GGA-PBEsol gives grain boundary diffusion of O along the Σ7 (321)[1̄11] symmetric tilt boundary in fcc Ir (remark: the same calculation in r2SCAN missed its lab check) an energy change on segregation from the lowest-energy site in bulk Ir (negative if energetically favourable) of -1.32 eV.